* gaseous ReMe3, name: trimethylrhenium: B2GP-PLYP-D3(BJ)//ωB97X-D3(BJ) Eel(quintet) − Eel(triplet) 0.51 eV